First-principles data

Cl on the O site (next to 2 B) in YBO2Se (Cmc21, orthorhombic) (1 out of 12) was studied in MACE-MPA-0 (machine-learned potential), where its substitution energy E_sub equals 4.73 eV. A neutral Se-site vacancy (site 5 of 5) in a sheet of Pt2VSSe5 (relative to the pure elements, supercell of 27 atoms) was studied in DFT (r2SCAN), where its defect formation energy equals 1.38 eV. AlHf3P (Cmcm, orthorhombic) was studied in HSEsol, where its volume per atom equals 19.4 Å³/atom. Within hybrid DFT (HSE06), neutral B in an interstitial position in Ir3Ru (Pm-3m, cubic) (supercell of 32 atoms, under ruthenium-rich conditions) (remark: doubtful: it includes the strain energy of another functional's geometry) is found to have a defect formation energy of 0.41 eV. Within DFT (r2SCAN), Si on the Ga site (site 3 of 3) in Ga3Cu4ScO8 (P2/m, monoclinic) (1 out of 6) is found to have a substitution energy E_sub of 0.40 eV. Neutral O in an interstitial position in Zn2CuRu (C2/m, monoclinic) (relative to the pure elements, supercell of 36 atoms) was studied in r2SCAN+rVV10 (remark: doubtful: it includes the strain energy of another functional's geometry), where its defect formation energy equals -0.61 eV. Within r2SCAN+rVV10, Hf on the Ti site (site 2 of 4) in CrTi4CN4 (R3m, rhombohedral) (1 out of 16) is found to have a N(E) within ~0.4 eV of E_F of 0.318 states/eV per atom, a spin polarization ratio near the Fermi energy of -2.44 %, a net μ_spin per cell of 10.38 μB and a highest spin moment of any atom of 2.454 μB. Within PET-OMat-S (machine-learned potential), Fe2Ti3Zr6Hf3Se4 (P31m, trigonal) is found to have a bulk modulus K of 117 GPa.